DFT-r2SCAN run on F6Fr2RbSc in #225 finished: mean Bader charge (Fr) = 0.94 e, mean Bader charge (Rb) = 0.90 e, mean Bader charge (Sc) = 2.23 e, mean Bader charge (F) = -0.83 e
DFT-r2SCAN run on Ag2Au3Pd in #11 finished: mean Bader charge (Pd) = -0.02 e, mean Bader charge (Ag) = 0.24 e, mean Bader charge (Au) = -0.15 e